Formula	Space group	Method	Worst-axis resistivity scaling figure of merit ρ_0 × λ [×10⁻¹⁶ Ω m²]
monoclinic Nb2NiTe6	C2/m	r2SCAN+rVV10	256